Calculated properties

Within r2SCAN+rVV10, MgSe (R-3m) is found to have a hole effective mass m_h* in the (001) plane of 3.6 m₀ and a c-axis hole effective mass of 0.41 m₀.
Within r2SCAN+rVV10, GdI2Cl (C2/m) is found to have an effective mass of holes in the [101] direction of 0.64 m₀, an effective hole mass parallel to b of 2.3 m₀ and a hole effective mass at 3° from [10−1] of 2.9 m₀.
Na2Co(AsO4)(CO3) (P21/m) was studied in r2SCAN+U, where its effective hole mass parallel to b equals 2.1 m₀ and its a-axis hole mass m_h,a equals 14 m₀.
ZnP2S6 (C2/c) was studied in r2SCAN meta-GGA, where its hole effective mass along a* equals 0.65 m₀, its effective hole mass parallel to b equals 1.2 m₀ and its c-axis hole effective mass equals 7.1 m₀.
Ag2ZrCl6 (R-3) was studied in r2SCAN+rVV10, where its hole effective mass m_h* in the (001) plane equals 3.2 m₀ and its c-axis hole effective mass equals 6.7 m₀.
Within r2SCAN+rVV10, Pb2SiSe4 (P21/c) is found to have a m* of holes at 8° from the a-axis of 0.59 m₀, a hole mass 8° off the ab-plane normal of 1.3 m₀ and an effective hole mass parallel to b of 2.2 m₀.
Within r2SCAN meta-GGA, GaTaO4 (C2/m) is found to have an effective hole mass parallel to b of 1.5 m₀, a hole mass 21° off the ab-plane normal of 10 m₀ and a hole effective mass at 2° from [10−1] of 16 m₀.
Within r2SCAN+rVV10, Bi2SeCl2 (C2/m) is found to have a hole effective mass at 19° from [101] of 0.58 m₀, an effective hole mass parallel to b of 0.69 m₀ and a hole effective mass at 18° from [10−1] of 2.6 m₀.